polar Pca2₁ Hf0.5Zr0.5O2 with cation-site fractions of 3.12% Gd and 3.12% Ta, zero pressure, one Hf15Zr15GdTaO64 SQS | hybrid DFT (HSE06) (remark: not checked against measurements) | lattice constant a: 5.264 Å | lattice constant b: 5.054 Å | lattice constant c: 5.081 Å
α-cristobalite SiO2 cut along the (101) plane and hydroxylated to 4.9 Q³ Si–OH groups per nm², etch step (*O)3Si(CF3) + HCl(g) → (*O)3SiCl + CHF3(g) (HCl replacing CF3), in-plane cell area of 1.63 nm² | HSE06-D3(BJ)//r2SCAN+rVV10 (remark: not checked against measurements) | adsorption energy before reaction (negative if bound): -0.30 eV | reaction energy (from the separated reactants to the separated products): -1.38 eV | reaction energy (from the separated reactants to the adsorbed products, before desorption): -1.70 eV | desorption energy of the gaseous product: 0.32 eV
tetragonal (P42/nmc) ZrO2 with N on 1.56% of the anion sites and F on 1.56% of the anion sites, no external stress, supercell composition Zr32O62NF | DFT (PBEsol) (remark: the same calculation in r2SCAN+rVV10 missed its lab check) | mean static permittivity (at fixed strain): 54.0 | lowest principal static permittivity (at fixed strain): 20.0 | middle principal static permittivity (at fixed strain): 68.3 | highest principal static permittivity (at fixed strain): 73.6
InCl2(H2O)-NH2 + Br2 reaction in water (In–N bond oxidation, cluster model of InN), 3 further explicit waters, etchant at 1 mol/L | ωB97M-V/SMD//B3LYP-D4 (remark: this method missed its lab check; includes the metal's uptake of water; the metal may hold too few waters) | electronic energy of the reactant complex relative to the separated reactants: -57.5 kJ/mol | electronic energy of the product complex relative to the separated reactants: -97.4 kJ/mol
anatase (titania), titanium-site copper, charge 0, spin 3/2, about C2v symmetry, nucleus: O with 2 Ti at 1.90 to 1.94 Å and 1 Cu at 1.99 Å, 1.99 Å from the atom with the most spin, mean of 2 alike | PBEsol on HSE06 geometries (remark: a lower, rearranged state exists) | isotropic ¹⁷O hyperfine coupling a: -19.1 MHz | axial ¹⁷O hyperfine coupling b (A∥ = a + 2b): -6.62 MHz | quadrupole coupling eQVzz/h of ¹⁷O: -3.84 MHz | net spin on the atom (in its Voronoi cell): 0.134 electrons
zircon-type hafnium orthosilicate, complex formed by a hydrogen interstitial defect and silicon-site phosphorus, most stable geometry for each charge state | DFT (r2SCAN) (remark: not checked against measurements) | relaxation volume (charge -2, Fermi level at the valence band top): 7.3 Å³ | relaxation volume (charge -2, Fermi level at the conduction band bottom): -0.7 Å³ | slope of the formation energy with tensile biaxial strain in the (001) plane (charge -2, Fermi level at the valence band top): 1 meV/% | slope of the formation energy with tensile strain under uniaxial stress along [100] (charge -2, Fermi level at the valence band top, minimum over orientations): -11 meV/% | slope of the formation energy with tensile strain under uniaxial stress along [100] (charge -2, Fermi level at the valence band top, maximum over orientations): 12 meV/%
gas-phase dissociation GeH(OMe)⁺ → GeH + OCH3⁺ (rearranged) | ωB97M-V//ωB97X-D3(BJ) (remark: not checked against measurements) | dissociation energy at 0 K: 2.12 eV
the aqueous cleavage of the Si-N bond of SiF3-NH2 (a cluster model of silicon nitride) by HF2⁻, 3 further explicit waters, etchant at 1 mol/L, a second alternative to the lowest path found, associative path | LC-ωPBE-D3(BJ)/SMD//B3LYP-D4 (remark: this method missed its lab check; rough, as a constrained structure stands in for a saddle; ωB97M-V's Si-N barriers are far below those from measured etch rates) | Gibbs energy barrier at 25 °C (largest rise from the reactants or any minimum reached first): 65.8 kJ/mol